First-principles data

* Sr2CaCr3Ni3P6 in F222: TM (remark: doubtful: it includes the strain energy of another functional's geometry) ΔE_f -0.76 eV/atom
* Sc3ZnAl2 in P4/mmm, #123: SevenNet-l3i5 (machine-learned potential) (remark: doubtful: it relaxed to a cell whose proportions differ from the given one's by over 8%) ΔE_f -0.47 eV/atom
* Ti6MoCu in I4/mmm, #139: SOGGA (remark: doubtful: it includes the strain energy of another functional's geometry) ΔE_f -0.03 eV/atom
* ordered AuRhGeSe3.5S0.5 in Cm, #8: DFT-PBEsol ΔE_f -0.31 eV/atom
* Al2O3 in C2/c, #15: DFT-PBEsol ΔE_f -2.95 eV/atom [experimental value: Al2O3 (corundum (α), R-3c): formation enthalpy = -399.09 kcal/mol (298 K)]
* Ti8C3N2 in C2/m: GAM (remark: doubtful: it includes the strain energy of another functional's geometry) ΔE_f -0.56 eV/atom
* EuCd2Sb2 in P-3m1, #164: DFT-HSE06 (remark: doubtful: it includes the strain energy of another functional's geometry) ΔE_f -0.62 eV/atom
* CuGeNO in Pmc21, #26: DFT-HSE06 (remark: doubtful: two programs disagree under PBEsol) ΔE_f -0.65 eV/atom
* Ta8V in I4/mmm, #139: PET-OMat-S (machine-learned potential) ΔE_f 0.02 eV/atom
* Ta2WGe3Si3 in C2, #5: DFT-r2SCAN ΔE_f -0.19 eV/atom
* Pb2SnS3 in Imm2, #44: DFT-r2SCAN ΔE_f -0.60 eV/atom
* ordered ScHf0.5Zr0.5Rh6 in I4/mmm, #139: DFT-r2SCAN ΔE_f -0.71 eV/atom